Simulation summary

- Ag₂La₂SiSn [P3m1, trigonal]: DFT (r2SCAN) formation energy -0.6 eV per atom
- Y7RuBr12 [R-3]: r²SCAN+rVV10 mean Bader basin volume (Y) 16.3 Å³, mean Bader basin volume (Ru) 37.1 Å³, mean Bader basin volume (Br) 37.8 Å³